{"formula": "cubic PdAg intermetallic", "sg": "Fd-3m", "xc": "DFT-HSE06", "remark": "doubtful: it includes the strain energy of another functional's geometry", "formation enthalpy [eV per atom]": -0.12}
{"formula": "monoclinic MgY4Se7 (magnesium yttrium selenide)", "sg": "Cm", "xc": "DFT (LDA)", "formation enthalpy [eV per atom]": -1.81}
{"formula": "Sc3AlN4", "sg": "Pm-3m", "case": "at 20 GPa", "xc": "DFT-r2SCAN", "unit-cell parameter a [Å]": 4.308, "density [g/cc]": 4.524, "average nearest-neighbour interatomic distance [Å]": 2.154, "shortest center-to-vertex distance in the Sc coordination polyhedron [Å]": 2.154, "maximum first-shell Sc–neighbour separation r_max [Å]": 2.154, "relative volume change [%]": -7.480}
{"formula": "Cu3AgIn", "sg": "Cm", "case": "at 10 GPa", "xc": "DFT-r2SCAN", "unit-cell parameter a [Å]": 7.777, "cell length b [Å]": 4.039, "c-axis length [Å]": 5.402, "density [g/cc]": 10.11, "average nearest-neighbour interatomic distance [Å]": 2.525, "shortest center-to-vertex distance in the Cu coordination polyhedron [Å]": 2.469}